Simulation summary

B4O8U in C2/c, (310) face by DFT (r2SCAN) → surface energy 0.84 J/m²
Cu15Si4 in I-43d by DFT (r2SCAN) → bulk modulus 164 GPa
BaN2Si in Cmce, (010) face by DFT (r2SCAN) → adsorption energy of whole H2O in r2SCAN -0.87 eV
potassium tetrahydridozincate in Pnma by DFT (r2SCAN) → hole self-trapping energy 0.78 eV, depth of the self-trapped hole's level 2.11 eV
Cu3Ge2Nb2O12 in Pn-3 by r2SCANh → volume 10.3 Å³ per atom
AlBe3CuO5 in P63mc, (10-10) face by r2SCAN+U → surface energy 1.30 J/m²
AlGaS3 in Cmc21 by r2SCAN+rVV10 → exfoliation energy 17.9 meV/Å²
lithium dihydrogen arsenate in Pna21 by hybrid DFT (HSE06) → calculated band gap 6.34 eV
Y3GaC in Pnma, (001) surface by DFT (r2SCAN) (remark: perhaps lowered by a distortion) → surface energy 1.24 J/m²
AlRu2Sc in Fm-3m by DFT (r2SCAN) → mean energy of a set of vacancies 1.06 eV
Al6Gd5LaO18 in P21/m by DFT (r2SCAN) (remark: the magnetic order is undecided) → largest atomic moment 6.88 μB, magnetisation 0.00 T, lead of parallel spins over the best other order -2 meV per magnetic atom
magnesium hexafluorostannate in R-3 by DFT (r2SCAN) → shear modulus 31 GPa, Young's modulus 63 GPa
Fe3Ni3Te6Tl2 in P-6 by DFT (r2SCAN) → volume 23.9 Å³ per atom
PdAl2Se3 in Cc by DFT (r2SCAN) → density 4.94 g/cm³, energy above competing phases 173 meV/atom, cohesive energy 3.86 eV/atom
ordered CsIn0.5Ga0.5F3 in R3 by DFT (r2SCAN) → density 4.55 g/cm³, energy above competing phases 57 meV/atom, cohesive energy 3.96 eV/atom
BeMgTe4Zn2 in Pmn21 by r2SCAN+rVV10 → volume 27.9 Å³ per atom